[r2SCAN on HSE06 geometries] AlN (aluminum nitride), S_N-V_N, charge -1, spin 1/2, about C1 symmetry, nucleus: N with 4 Al at 1.86 to 1.97 Å, 4.7 Å from the atom with the most spin (remark: in a test radical the isotropic part was over 25% off the all-electron value): isotropic ¹⁴N hyperfine coupling a = 22.6 MHz, axial ¹⁴N hyperfine coupling b (A∥ = a + 2b) = 1.78 MHz